First-principles data

Compound & Space group & Case & Method & Calculated band gap [eV] & expt. \\
\hline
Si2CGe & Cm & -0.5% biaxial strain in the (001) plane & rVV10 & 0.00 & - \\
layered LiCoO2 & R-3m & - & GW (G₀W₀@PBEsol) & 1.82 & - \\
ordered Cd$_{0.5}$Zn$_{0.5}$Se$_{0.75}$Te$_{0.25}$ & Pmm2 & +2.4% [001]/[010] shear strain & HSE06@PBE & 1.13 & - \\
ordered YRe$_2$Si$_{0.5}$Ge$_{0.5}$C & Amm2 & at p = 6 GPa & SCAN & 0.00 & - \\
BeCdClN & P3m1 & - & HSE06@PBE & 1.51 & - \\
germanium diselenide & I$\bar{4}$2d & uniaxial [001] strain of +4.5%, laterally clamped & r²SCAN+D3(BJ) & 1.98 & unstrained GeSe2 (amorphous): optical gap 2.25 eV \\
ordered Si$_{0.5}$Ge$_{0.25}$Sn$_{0.25}$ & Pmm2 & +3% biaxial (001) strain at constant perpendicular cell length & r²SCAN & 0.15 & - \\
ordered MgSn$_{0.5}$Ge$_{0.5}$N$_2$ & Pc & +2% (001) biaxial strain & HSE06@PBE & 2.86 & - \\